Ag2(SO4)F (C2) by r2SCAN+rVV10 => magnetic moment per atom 0.00 Bohr magnetons per atom
CsAuThSe₃ (Cmcm, orthorhombic) by r2SCAN+rVV10 => VB1–VB2 splitting 0.25 eV